Simulation summary

formula & symmetry & functional & La 5d partial density of states at the Fermi level per eV per La atom & La 4f partial density of states at the Fermi level per eV per La atom & Pd 4d partial density of states at the Fermi level per eV per Pd atom & P 3p partial density of states at the Fermi level per eV per P atom \\
\hline
rhombohedral La$_2$Pd$_6$P & R$\bar{3}$m, rhombohedral & r²SCAN & 0.67 & 0.071 & 0.29 & 0.55 \\